Calculated properties

intermetallic Tb<sub>5</sub>CoBi<sub>2</sub> [Pnma]
functional: r²SCAN
G: 31 GPa
Young's modulus: 78 GPa